{"formula": "luzonite-type InGa3N4", "case": "+1% [110] uniaxial strain", "xc": "r²SCAN", "ρ [g/cm³]": 6.325, "mean distance to the closest neighbouring atom [Å]": 1.989, "shortest Ga–neighbor distance in the first coordination shell [Å]": 1.970, "distance from Ga to its farthest first-shell neighbor [Å]": 1.976, "avg. transverse strain εT [%]": -0.277}
{"formula": "In4GaAs5", "sg": "Imm2", "xc": "HISS+SOC", "volume [Å³ per atom]": 26.7}
{"formula": "scandium aluminum nitride ScAlN2", "sg": "#156", "xc": "PBEsol", "volume [Å³ per atom]": 12.3}
{"formula": "Cd4SSe3", "sg": "Pm", "case": "-1.6% biaxial strain in the (001) plane", "xc": "evGW0@r²SCAN", "theoretical lowest direct bandgap [eV]": 1.526}
{"formula": "lithium mercury indium telluride Li3Hg2In3Te8", "sg": "#81", "xc": "PBEsol", "remark": "without LO-TO splitting", "maximum zone-center phonon frequency (no LO-TO splitting) [cm^-1]": 330}
{"formula": "Co1 Fe3 N2 Ni2 Zn2", "sg": "#69", "xc": "r²SCAN", "average distance between Co and its 2 nearest neighbours [Å]": 1.869}
{"formula": "lead disulfide", "sg": "#140", "xc": "HSE06", "formation energy [eV per atom]": -0.32}
{"formula": "Li2 Na1 Rh3 Sn3 Zr3", "sg": "#44", "case": "under 3 GPa pressure", "xc": "HSE06", "volume [Å³ per atom]": 16.6}
{"formula": "InAl3AsSb3", "sg": "R3m", "xc": "SCAN", "average electron effective mass [mₑ]": 0.15}
{"formula": "strontium magnesium zinc nitride Sr2MgZnN", "sg": "#123", "xc": "HSE06", "volume [Å³ per atom]": 24.3}
{"formula": "CaV2O6", "sg": "C2/m", "xc": "PBEsol", "G_Hill [GPa]": 26.82, "Young's modulus (Voigt–Reuss–Hill average) [GPa]": 61.07, "Poisson's ratio (Voigt–Reuss–Hill average)": 0.138, "longitudinal sound velocity vl (polycrystalline) [km/s]": 4.599, "S-wave velocity of the polycrystalline material [km/s]": 2.980, "Debye temperature from elastic constants [K]": 398.8}
{"formula": "magnesium scandium titanium nitride MgScTi2N", "sg": "#123", "xc": "PBEsol", "volume [Å³ per atom]": 15.4}
{"formula": "cesium indium chloride Cs2InCl5", "sg": "#107", "xc": "PBEsol", "formation energy [eV per atom]": -1.67}
{"formula": "Br1 Ga1 I2", "sg": "#2", "case": "under 2 GPa pressure", "xc": "LDA", "volume [Å³ per atom]": 30.9}
{"formula": "Na2 P1 Se4 Tl1", "sg": "#121", "xc": "LDA", "remark": "without LO-TO splitting", "maximum zone-center phonon frequency (no LO-TO splitting) [cm^-1]": 414}
{"formula": "intermetallic LuIrCoIn", "sg": "#216", "xc": "HSE06", "compression modulus [GPa]": 155}
{"formula": "As4 Si1 Sn1 Zn2", "sg": "#121", "case": "under 1.5 GPa pressure", "xc": "HSE06", "volumetric change [%]": -2.063}
{"formula": "N5 P1 Sr9", "sg": "#8", "xc": "LDA", "remark": "doubtful: it includes the strain energy of another functional's geometry", "formation energy [eV per atom]": -0.80}
{"formula": "stannite CuZn2InS4", "sg": "I-42m", "case": "+0.8% uniaxial strain along [110]", "xc": "HSE06", "avg. transverse strain εT [%]": -0.241}
{"formula": "NaInSnF6", "sg": "P312", "xc": "r²SCAN", "volume [Å³ per atom]": 18.0}
{"formula": "Ag2 Cu1 Sb1 Te4", "sg": "#121", "xc": "HSE06", "formation energy [eV per atom]": -0.11}
{"formula": "intermetallic RuRh3", "sg": "#47", "xc": "PET-OMAD-S (machine-learned potential)", "remark": "without LO-TO splitting", "maximum zone-center phonon frequency (no LO-TO splitting) [cm^-1]": 234}
{"formula": "potassium rubidium sulfide KRbS", "sg": "#131", "xc": "PET-OMAD-S (machine-learned potential)", "remark": "without LO-TO splitting", "maximum zone-center phonon frequency (no LO-TO splitting) [cm^-1]": 182}
{"formula": "Al5 C3 N1", "sg": "#186", "case": "under biaxial strain of -1% in the (0001) plane", "xc": "PBEsol", "theoretical lowest direct bandgap [eV]": 1.507}